DFT results

RPBE//rev-vdW-DF2 predicts that the elementary step CH₂CHCHCH₂* + O* → CH₂CHCCH₂* + OH* on Ru(101̄5) (remark: not checked against measurements) has a ΔE_rxn (species adsorbed separately) of 0.88 eV.

optB88-vdW//rev-vdW-DF2 predicts that the elementary step CH₃OH* + F* → CH₃O* + HF* on Mo(321) (remark: not checked against measurements) has a ΔE_rxn (species adsorbed separately) of 0.42 eV.

r²SCAN+rVV10//rev-vdW-DF2 predicts that C–B bond scission in BC* to give C* and B* on Si-terminated CoSi₂(111) (remark: not checked against measurements; the surface itself rearranges) has a ΔE_rxn (species adsorbed separately) of 1.35 eV.

optB88-vdW//rev-vdW-DF2 predicts that the formation of Rh(PF₃)₂* and AlCl* from RhCl(PF₃)₂* and Al* on the Al/Rh-terminated RhAl (110) facet (remark: this method puts whole depositions too far uphill) has a ΔE_rxn (species adsorbed separately) of -1.67 eV.

HSE06-D3(BJ)//r²SCAN+rVV10 gives the reaction Si-H* + MoCl5 → Si-MoCl4* + HCl at a full inhibitor layer of butylphosphonic acid (bound by BuPO3H2 + H* → PC4H10O3* + H2; 5.1 per nm²), less one molecule per cell, on Si(100)-(2×1), with one H on each dimer atom (1.18 nm² cell) (remark: not checked against measurements; the separated products may be too high) an overall energy change of reaction from isolated reactants to isolated products of 0.61 eV.

r²SCAN+rVV10//rev-vdW-DF2 predicts that Al(C₂H₅)₂I_ads → Al(C₂H₅)₂_ads + I_ads on aluminum-terminated Al₃Ti(110) (remark: this method puts whole depositions too far uphill) has a ΔE_rxn (species adsorbed separately) of -0.16 eV.

optB88-vdW//r²SCAN+rVV10 gives the reaction OctPO3H2 → C8H18O3P* + H* (by O-H scission, opening one of the surface's Si-O bonds; OctPO3H2 = octylphosphonic acid) on methylated amorphous SiO2 (a model of SiOCH), with 2.8 Si-CH3 and 1.4 OH per nm² (2.90 nm² cell) (remark: not checked against measurements; one patch of a glass that a learned potential made; the slab may have a lower form) a reaction energy to the adsorbed products relative to the separated reactants (annealed surface) of -0.56 eV.

rev-vdW-DF2//r²SCAN+rVV10 gives the reaction ethanedithiol → C2H5S2* + H* (ethanedithiol = 1,2-ethanedithiol) on pristine W(110) (lateral cell area: 1.13 nm²) (remark: not checked against measurements) a reaction energy with the products still adsorbed, referenced to the separated reactants of -4.35 eV.

r²SCAN+rVV10 predicts that the etch step *Ti + *OH + HBr(g) → *Ti-Br + H2O(g) (HBr turning OH into H2O, with its Br going to Ti; once the site has reacted with 1 HBr) on bare tetragonal SrTiO3(001), TiO2-ended (1.21 nm² cell) (remark: not checked against measurements; the reference surface relaxed to a lower form) has a ΔEr from isolated reactants to desorbed products of -0.23 eV, a reaction energy before product desorption, relative to the separated reactants of -1.04 eV and a desorption energy (E_des) of the gas-phase product of 0.81 eV.

r²SCAN+rVV10 predicts that the reaction N-H* + Hf(MeCp)2Me(OMe) → N-Hf(MeCp)2(OMe)* + CH4 (Hf(MeCp)2Me(OMe) = methoxo(methyl)bis(methylcyclopentadienyl)hafnium) at a full inhibitor layer of acetylacetone (enol) (bound by Hacac + NH2* → C5H7O2* + NH3; 3.4 per nm²), less one molecule per cell, on amorphous Si3N4 with 4.3 NH2 and 4.3 NH per nm² (1.16 nm² cell) (remark: not checked against measurements; its edge-sharing tetrahedra may be unusually reactive; one patch of a glass that a learned potential made; the separated products may be too high; the slab has a lower form) has an overall energy change of reaction from isolated reactants to isolated products of -0.09 eV.

rev-vdW-DF2 predicts that Cl–H bond cleavage (HCl* → Cl* + H*) on Si-terminated C49-TiSi₂(021) in the a < c < b axis setting (remark: not checked against measurements) has a ΔE_rxn (species adsorbed separately) of -1.66 eV.

rev-vdW-DF2//r²SCAN+rVV10 gives the etch step *NbCl + *Cl → NbCl2(g) (the Nb is an adatom, and takes Cl from the terrace) on Nb(110) with a terrace Cl coverage of 0.8 nm⁻² (lateral cell area of 1.23 nm²) (remark: not checked against measurements; its electronic state is in doubt; the open-shell product is less sure) a ΔEr for forming the separated products of 5.48 eV.